Computed values

DD-RSH-CAM gives the point defect Si_S in triclinic Ge4Se3S (space group P-1) (ordered alloy) (remark: this charge state isn't settled) a dNN(Si–Ge) at q = -1 of 2.47 Å, a silicon displacement from the lattice site in the -1 charge state of 0.19 Å, a dNN(Si–Ge) at q = -2 of 2.47 Å and a silicon displacement from the lattice site in the -2 charge state of 0.13 Å.